DFT results

We ran HSE06 on LiUN2 (space group No. 141) and found that its calculated least direct gap is 2.56 eV. We ran Boltzmann equation in r2SCAN on Ca6ZrO8 (space group No. 225) and found that its share of the lattice thermal conductivity that is tunnelling between modes in r2SCAN at 300 K is 6.00 %, its ratio of the best direction's lattice thermal conductivity to the worst's at 300 K by the Boltzmann equation in r2SCAN is 1.00, its lattice thermal conductivity in its worst direction at 300 K by the Boltzmann equation in r2SCAN is 7.47 W/(m K), its mean width of the phonons, as a share of their frequency, in r2SCAN at 300 K is 1.9 % and its mean lattice thermal conductivity at 300 K by the Boltzmann equation in r2SCAN is 7.47 W/(m K). We ran PBEsol on the (11-22) surface of Pd4SbAs3 (space group No. 187) and found that its surface energy is 0.80 J/m². We ran r²SCAN on the (10-17) surface of Mg4Nb2WO12 (space group R-3) and found that its ionization energy is 7.17 eV. When W2CoNi4 (space group No. 12) is calculated with r²SCAN, the volume is 11.9 Å³ per atom. We ran at 0 K, the Pockels tensor on KVWO6 (space group No. 62) and found that its largest clamped Pockels coefficient r is 0.00 pm/V, its largest clamped n³r over the permittivity along the field is 0.00 pm/V and its clamped n³r in the best direction is 0.0 pm/V. When BN (space group F-43m) is calculated with HSEsol, the formation energy is -1.42 eV per atom. As measured, BN (F-43m) has a formation enthalpy of -266.8 kJ/mol (cubic (c-BN), 298 K, fluorine combustion calorimetry). When Nb2Co2InBi (space group No. 122) is calculated with HSE06, the calculated least direct gap is 1.07 eV. We ran r²SCAN on Pt2ZnGa2 (space group No. 164) and found that its magnetic moment is 0.00 μB per atom. When In3GaPa12N24 (space group No. 8) is calculated with r²SCAN, the bulk modulus is 187 GPa. We ran an independent-particle absorption spectrum (r2SCAN, shifted to HSE06's gap) on SrCa(O2)2 (space group No. 12) (gap: HSE06, wavelength: 589, thickness: 500) and found that its calculated height of the onset of absorption above the band gap is 0.15 eV, its refractive index at 589 nm is 1.79 and its birefringence at 589 nm is 0.185. When Cd2NiO4 (space group No. 12) (temperature: 600, bands: hse06, carriers: holes, doping: 19) is calculated with strained cells' stresses (r2SCAN+U), the longitudinal modulus, as AMSET was given it is 192 GPa. We ran r2SCAN+U on CuAuO2 (space group No. 14) and found that its shear modulus is 22 GPa and its Young's modulus is 61 GPa. When CuBe2BS4 (space group I-4) is calculated with DD-RSH-CAM with spin-orbit coupling, the calculated excess of the least direct gap over the band gap by DD-RSH-CAM is 0.00 eV. When ScNi2B2C (space group No. 123) is calculated with r²SCAN, the volume is 10.1 Å³ per atom. We ran r2SCAN+U on FeTi4Ge2TaO16 (space group No. 12) and found that its density is 5.55 g/cm³ and its energy above competing phases is 20 meV/atom.